[HSEsol] Sn24ZnPb7Te32 [No. 160]: computed bandgap energy = 0.3 eV
[r2SCAN] A-site-ordered perovskite ThMn4Cu3O12, (100) facet: surface energy = 1.5 J m-2
[r2SCAN] Ta2NbC2 [C2/c], neutral C vacancy: E_f(VX) for the most electronegative element X = 2.23 eV, change in net magnetic moment per vacancy = 0.00 μB
[the study of a defect (r²SCAN, against HSE06's band edges)] ordered inverse spinel TiZn2O4, chlorine interstitial defect: ΔEf of the defect at midgap under optimal growth conditions for its formation = 4.94 eV, formation energy of interstitial Cl at mid-gap, referenced to elemental Cl = 3.74 eV